DFT results

Calculations on MoSi2C3 [P3m1] with DFT-r2SCAN yield a heat of formation of 0.04 eV per atom.
With DFT-HSE06, we obtain for trigonal Al$_3$CuLa$_2$ [P3m1] a heat of formation of -0.46 eV per atom.
With DFT (LDA), we obtain for tetragonal AlZn$_2$SrSi [I4mm] (remark: doubtful: it includes the strain energy of another functional's geometry) a heat of formation of -0.31 eV per atom.
With vdW-DF2, we obtain for Sr3Bi2O8 [R-3m] a heat of formation of -1.97 eV per atom.
Calculations on monoclinic ZrHf$_2$S$_5$Se [Cm] with rVV10 yield a heat of formation of -1.63 eV per atom.
Calculations on cubic SnAu$_4$Al$_3$ [Im$\bar{3}$m] with DFT (LDA) (remark: doubtful: it includes the strain energy of another functional's geometry) yield a heat of formation of -0.13 eV per atom.
Calculations on tetragonal Al$_3$Au$_4$Ti [P4/mmm] with DFT-r2SCAN yield a heat of formation of -0.38 eV per atom.
With RPA@r²SCAN, we obtain for tetragonal InCs$_2$Cl$_5$ [I4mm] a heat of formation of -1.86 eV per atom.